formula & space group & system & theory & remark & result \\
\hline
PbSiAs2 & I-42d & - & PET-OMAD-S (machine-learned potential) & - & volume per atom 24.6 Å^3/atom \\
ordered PbSe$_{0.8}$Te$_{0.2}$ & R-3m & +1% (0001) biaxial strain & hybrid DFT (HSE06) & - & calculated smallest valence-to-conduction band gap at the same k-point 0.884 eV; strain energy per atom 1.384 meV/atom; mean in-plane stress σ$_{∥}$ (positive = tensile) 0.719 GPa \\
ScZrNi$_{2}$ & P4/mmm & - & HISS+SOC & - & volume per atom 16.2 Å^3/atom \\
ordered LaBr$_{2}$I$_{0.5}$Cl$_{0.5}$ & Amm2 & - & hybrid DFT (HSE06) & doubtful: it relaxed to a cell whose proportions differ from the given one's by over 8% & formation energy from the elements -2.26 eV atom⁻¹ \\
Sr$_{2}$Ni$_{2}$InSn$_{5}$ & Amm2 & - & hybrid DFT (HSE06) & - & electronic density of states near the Fermi level (within about 0.4 eV) 0.300 states/eV per atom \\
Bi$_{2}$Sc$_{2}$AlN$_{5}$ & R3m & - & DFT (r2SCAN) & - & electronic density of states near the Fermi level (within about 0.2 eV) 0.137 states/eV per atom \\
TlSbF$_{4}$ & C2 & - & WC & doubtful: it relaxed to a cell whose proportions differ from the given one's by over 8% & formation energy from the elements -2.15 eV atom⁻¹ \\
Ba$_{2}$CuO$_{3}$ & Immm & +1% axial strain in the [001] direction & PET-MAD-S 1.6 (machine-learned potential) & without LO-TO splitting & highest Γ-point phonon frequency 439 cm-1 \\